Computed values

potassium copper chloride (KCu6Cl12) [No. 148] by r²SCAN+U+rVV10 => calculated band gap Eg of the nonmetallic spin channel 4.70 eV
Ca2Au7Sn [P-4m2] by DFT (r2SCAN) => smallest gold–gold separation d_min 2.65 Å, NN Au–Sn separation 2.86 Å, NN Ca–Au separation 3.13 Å
strontium copper iridium oxide (Sr3CuIrO6) [No. 15] by r²SCAN shifted to the HSE06 gap => calculated absorption onset relative to the band gap 0.04 eV, optical absorption edge at 10 μm⁻¹ (direct transitions only) 2.07 eV, α at 589 nm (direct transitions only) 12 per μm, limiting efficiency of a 0.5-micrometre-thick solar cell based on the direct absorption spectrum 28.3 %
Ga3Ge [I4/mmm] by DFT (r2SCAN) => smallest gallium–gallium separation d_min 2.74 Å, NN Ga–Ge separation 2.74 Å
AsCaGeRu2 [No. 107] by DFT (r2SCAN) => ε2^inter(3 eV) 11, ε2^inter(5 eV) 7.7
cesium thallium silver bromide (CsTl2AgBr4) [No. 63] by r²SCAN+rVV10 => mean energy of the filled silver 4d states measured from the valence band edge -2.63 eV, number of 4p electrons per bromine atom in filled states 5.5, mean energy of the filled bromine 4p states measured from the valence band edge -2.11 eV
manganese cobalt rhodium arsenide (Mn3CoRh2As3) [No. 38] by DFT (r2SCAN) => bulk modulus B 124 GPa
intermetallic La4ZnGa3 [No. 139] by DFT (r2SCAN) => shear modulus 27.5 GPa, Young's modulus 70.5 GPa, Poisson coefficient 0.28, density 6.42 g/cc, K 54.0 GPa, universal anisotropy factor AU 0.86